C–O bond cleavage in chemisorbed CO, leaving C and O adatoms on Mo(321) was studied in rev-vdW-DF2, where its C-O distance in the transition state (breaking bond) equals 1.81 Å, its magnitude of the transition state's imaginary frequency (rigid slab) equals 519 cm-1, its net Bader charge on the adsorbate in the transition state equals -1.70 e and its zero-point correction to the forward barrier equals -0.04 eV.
Within rev-vdW-DF2, the reaction COH* → OH* + C* on Rh(211) is found to have a C-O distance in the transition state (breaking bond) of 2.07 Å, a magnitude of the transition state's imaginary frequency (rigid slab) of 282 cm-1, a net Bader charge on the adsorbate in the transition state of -0.70 e and a zero-point correction to the forward barrier of -0.06 eV.
the loss of one O atom from adsorbed CH2CO to the Ir(111) surface, leaving CH2C* and O* was studied in rev-vdW-DF2, where its C-O distance in the transition state (breaking bond) equals 1.86 Å, its magnitude of the transition state's imaginary frequency (rigid slab) equals 473 cm-1, its net Bader charge on the adsorbate in the transition state equals -0.79 e and its zero-point correction to the forward barrier equals -0.06 eV.
Within rev-vdW-DF2, the reaction HCHO* → CH2* + O* on Ru(0001) precovered with 1.9 (EtCp) per nm² (1.59 nm² cell) is found to have a C-O distance in the transition state (breaking bond) of 2.01 Å, a magnitude of the transition state's imaginary frequency (rigid slab) of 447 cm-1, a net Bader charge on the adsorbate in the transition state of -0.94 e and a zero-point correction to the forward barrier of -0.08 eV.